Computed values

r2SCAN+U gives YMo3O6 [R3] a computed band gap of 3.1 eV.